Calculations on CrV2O4 [I4_1/a, no. 88] with r²SCAN+U yield a site-resolved magnetic moment (Cr) of 3.08 μ_B and a site-resolved magnetic moment (V) of 1.60 μ_B.